Simulation summary

When MgZnO2 (Pmc21) with H on 6.25% of the O sites (2.6×10²¹ cm⁻³) (ordered alloy, periodic array of neutral dopants, site beside 2 Mg and 2 Zn, at the undoped r2SCAN lattice, a competing form, moved to the site beside 2 Mg and 2 Zn, site symmetry m) is calculated with DFT (r2SCAN) (remark: not checked against measurements), the energy relative to the preferred form with site symmetry m is 0.07 eV, the mean bond distance between the hydrogen atom and its first neighbours is 2.045 Å, the minimum nearest-neighbor bond length d_min of H is 1.887 Å, the maximum nearest-neighbour distance of H is 2.128 Å and the displacement of the H atom from its ideal lattice site is 0.14 Å.